First-principles data

[r2SCAN shifted to the HSE06 gap] PuTa3O10 [Fddd]: onset of direct absorption at 1 per μm = 4.40 eV, theoretical onset above band gap = 0.13 eV, onset of direct absorption at 10 per μm = 6.20 eV, direct absorption at 589 nm = 0.00 per μm, efficiency of an ideal solar cell 0.5 μm thick by direct absorption = 0.0 %
[r2SCAN+U+rVV10 shifted to the HSE06 gap] copper cobalt bromide Cu2CoBr4 [I-42m]: onset of direct absorption at 1 per μm = 2.89 eV, theoretical onset above band gap = 0.13 eV, onset of direct absorption at 10 per μm = 2.96 eV, direct absorption at 589 nm = 0.00 per μm, efficiency of an ideal solar cell 0.5 μm thick by direct absorption = 5.7 %
[r2SCAN shifted to the HSE06 gap] KH3PO3F [P2_1/c]: onset of direct absorption at 1 per μm = 8.58 eV, theoretical onset above band gap = 0.09 eV, onset of direct absorption at 10 per μm = 8.93 eV, direct absorption at 589 nm = 0.00 per μm, efficiency of an ideal solar cell 0.5 μm thick by direct absorption = 0.0 %
[r2SCAN+rVV10 shifted to the HSE06 gap] K2LiCdCl5 [Cmc21]: onset of direct absorption at 1 per μm = 5.38 eV, theoretical onset above band gap = 0.21 eV, onset of direct absorption at 10 per μm = 6.05 eV, direct absorption at 589 nm = 0.00 per μm, efficiency of an ideal solar cell 0.5 μm thick by direct absorption = 0.0 %
[r2SCAN shifted to the HSE06 gap] indium(III) arsenate [I4_1/amd]: onset of direct absorption at 1 per μm = 4.53 eV, theoretical onset above band gap = 0.67 eV, onset of direct absorption at 10 per μm = 5.10 eV, direct absorption at 589 nm = 0.00 per μm, efficiency of an ideal solar cell 0.5 μm thick by direct absorption = 0.0 %
[r2SCAN+rVV10 shifted to the HSE06 gap] K6Cl5F [C2/m]: onset of direct absorption at 1 per μm = 6.58 eV, theoretical onset above band gap = 0.02 eV, onset of direct absorption at 10 per μm = 7.47 eV, direct absorption at 589 nm = 0.00 per μm, efficiency of an ideal solar cell 0.5 μm thick by direct absorption = 0.0 %
[r2SCAN+rVV10 shifted to the HSE06 gap] C21H15FO2S [P21]: onset of direct absorption at 1 per μm = 3.63 eV, theoretical onset above band gap = 0.06 eV, onset of direct absorption at 10 per μm = 3.63 eV, direct absorption at 589 nm = 0.00 per μm, efficiency of an ideal solar cell 0.5 μm thick by direct absorption = 0.8 %
[r2SCAN+rVV10 shifted to the HSE06 gap] thallium lead yttrium chloride TlPbYCl6 [P-31c]: onset of direct absorption at 1 per μm = 5.02 eV, theoretical onset above band gap = 0.04 eV, onset of direct absorption at 10 per μm = 5.42 eV, direct absorption at 589 nm = 0.00 per μm, efficiency of an ideal solar cell 0.5 μm thick by direct absorption = 0.0 %
[r2SCAN shifted to the HSE06 gap] potassium thallium thulium fluoride KTl2TmF6 [P2_1/c] (remark: 4f levels left out): onset of direct absorption at 1 per μm = 5.81 eV, theoretical onset above band gap = 0.05 eV, onset of direct absorption at 10 per μm = 5.93 eV, direct absorption at 589 nm = 0.00 per μm, efficiency of an ideal solar cell 0.5 μm thick by direct absorption = 0.0 %
[r2SCAN+rVV10 shifted to the HSE06 gap] bismuth cadmium indium chloride BiCdInCl6 [P-31c]: onset of direct absorption at 1 per μm = 3.67 eV, theoretical onset above band gap = 0.12 eV, onset of direct absorption at 10 per μm = 3.82 eV, direct absorption at 589 nm = 0.00 per μm, efficiency of an ideal solar cell 0.5 μm thick by direct absorption = 0.6 %
[r2SCAN shifted to the HSE06 gap] Li6NBrCl2 [C2/m]: onset of direct absorption at 1 per μm = 3.76 eV, theoretical onset above band gap = 0.13 eV, onset of direct absorption at 10 per μm = 4.34 eV, direct absorption at 589 nm = 0.00 per μm, efficiency of an ideal solar cell 0.5 μm thick by direct absorption = 0.4 %
[r2SCAN shifted to the HSE06 gap] Ca6N3I2Cl [P-3m1]: onset of direct absorption at 1 per μm = 3.50 eV, theoretical onset above band gap = 0.15 eV, onset of direct absorption at 10 per μm = 3.90 eV, direct absorption at 589 nm = 0.00 per μm, efficiency of an ideal solar cell 0.5 μm thick by direct absorption = 1.2 %
[r2SCAN+rVV10 shifted to the HSE06 gap] rubidium potassium bromide Rb2K3Br5 [C2/m]: onset of direct absorption at 1 per μm = 5.34 eV, theoretical onset above band gap = 0.10 eV, onset of direct absorption at 10 per μm = 6.12 eV, direct absorption at 589 nm = 0.00 per μm, efficiency of an ideal solar cell 0.5 μm thick by direct absorption = 0.0 %
[r2SCAN+U shifted to the HSE06 gap] sodium strontium uranium oxide Na2SrU2O7 [I4/mmm]: onset of direct absorption at 1 per μm = 4.88 eV, theoretical onset above band gap = 1.07 eV, onset of direct absorption at 10 per μm = 5.42 eV, direct absorption at 589 nm = 0.00 per μm, efficiency of an ideal solar cell 0.5 μm thick by direct absorption = 0.1 %
[r2SCAN+rVV10 shifted to the HSE06 gap] lead holmium indium bromide PbHoInBr6 [P-31c] (remark: 4f levels left out): onset of direct absorption at 1 per μm = 3.84 eV, theoretical onset above band gap = 0.05 eV, onset of direct absorption at 10 per μm = 4.05 eV, direct absorption at 589 nm = 0.00 per μm, efficiency of an ideal solar cell 0.5 μm thick by direct absorption = 0.2 %
[r2SCAN+U+rVV10 shifted to the HSE06 gap] (NH4)2Co[B6O7(OH)6]2·4H2O [P-1]: onset of direct absorption at 1 per μm = 6.15 eV, theoretical onset above band gap = 1.01 eV, onset of direct absorption at 10 per μm = 8.67 eV, direct absorption at 589 nm = 0.00 per μm, efficiency of an ideal solar cell 0.5 μm thick by direct absorption = 0.0 %
[r2SCAN shifted to the HSE06 gap] calcium neptunium oxide Ca3NpO6 [R-3]: onset of direct absorption at 1 per μm = 5.30 eV, theoretical onset above band gap = 0.95 eV, onset of direct absorption at 10 per μm = 5.49 eV, direct absorption at 589 nm = 0.00 per μm, efficiency of an ideal solar cell 0.5 μm thick by direct absorption = 0.0 %
[r2SCAN+rVV10 shifted to the HSE06 gap] C7H7CoNO6 [C2/c]: onset of direct absorption at 1 per μm = 3.77 eV, theoretical onset above band gap = 0.03 eV, onset of direct absorption at 10 per μm = 3.88 eV, direct absorption at 589 nm = 0.00 per μm, efficiency of an ideal solar cell 0.5 μm thick by direct absorption = 0.3 %
[r2SCAN+rVV10 shifted to the HSE06 gap] Sc(NO3)3·5H2O [P-1]: onset of direct absorption at 1 per μm = 5.49 eV, theoretical onset above band gap = 0.13 eV, onset of direct absorption at 10 per μm = 6.64 eV, direct absorption at 589 nm = 0.00 per μm, efficiency of an ideal solar cell 0.5 μm thick by direct absorption = 0.0 %
[r2SCAN+rVV10 shifted to the HSE06 gap] KAuGeS3 [P2_1/c]: onset of direct absorption at 1 per μm = 3.22 eV, theoretical onset above band gap = 0.06 eV, onset of direct absorption at 10 per μm = 3.54 eV, direct absorption at 589 nm = 0.00 per μm, efficiency of an ideal solar cell 0.5 μm thick by direct absorption = 2.6 %
[r2SCAN shifted to the HSE06 gap] BaMoO3(SeO3) [P2_1/c]: onset of direct absorption at 1 per μm = 4.58 eV, theoretical onset above band gap = 0.15 eV, onset of direct absorption at 10 per μm = 4.76 eV, direct absorption at 589 nm = 0.00 per μm, efficiency of an ideal solar cell 0.5 μm thick by direct absorption = 0.0 %
[r2SCAN shifted to the HSE06 gap with spin–orbit coupling] uranyl selenate [P2_1/c]: onset of direct absorption at 1 per μm = 4.05 eV, theoretical onset above band gap = 0.04 eV, onset of direct absorption at 10 per μm = 4.49 eV, direct absorption at 589 nm = 0.00 per μm, efficiency of an ideal solar cell 0.5 μm thick by direct absorption = 0.0 %
[r2SCAN shifted to the HSE06 gap] BaCaZr8(PO4)12 [P-1]: onset of direct absorption at 1 per μm = 6.35 eV, theoretical onset above band gap = 0.04 eV, onset of direct absorption at 10 per μm = 6.61 eV, direct absorption at 589 nm = 0.00 per μm, efficiency of an ideal solar cell 0.5 μm thick by direct absorption = 0.0 %
[r2SCAN+rVV10 shifted to the HSE06 gap] C12H16Br2CuN2O3 [P-1]: onset of direct absorption at 1 per μm = 3.55 eV, theoretical onset above band gap = 0.05 eV, onset of direct absorption at 10 per μm = 5.24 eV, direct absorption at 589 nm = 0.00 per μm, efficiency of an ideal solar cell 0.5 μm thick by direct absorption = 0.7 %